Calculated properties

Formula, Symmetry, Method, Result
RhTeI, C2/m, DFT (r2SCAN), band gap Eg neglecting spin-orbit coupling (r2SCAN) 0.67 eV
SrGeF4, No. 129, r2SCAN + spin-orbit coupling, hole-band spin splitting 0.00 meV; valence-band spin-splitting strength αv 0.00 eV Å; conduction-band spin splitting 0.00 meV; spin-splitting strength α in the conduction band 0.00 eV Å